Simulation summary

We ran HSE06 hybrid DFT on a silicon–yttrium defect pair (Si_Hf–Y_Hf) in hafnium silicate (No. 141) and found that its total spin moment for q = 0 is 1 μ_B, its total spin moment for q = -1 is 0 μ_B, its total spin moment for q = -2 is 1 μ_B and its total spin moment for q = -3 is 0 μ_B.